{"formula": "thermal ALD of Rh on Rh(111) from Rh(CH2CHCHCH2)Cp, then O3, then H2", "case": "doses: 10 Pa for 2 s then 100 Pa for 10 s then 100 Pa for 10 s, with 5 s purges", "xc": "a mean-field microkinetic model on rev-vdW-DF2 (worse than guessing on published processes)", "remark": "this model missed its lab check; the precursor already loosens a ligand as it lands; the model has no sink for the precursor's carbon, so any that stays limits growth; self-limited growth", "net Rh deposition per ALD cycle at 200 °C [atoms/nm²]": 2.5, "net Rh deposition per ALD cycle at 300 °C [atoms/nm²]": 1.9, "net Rh deposition per ALD cycle at 400 °C [atoms/nm²]": 1.9}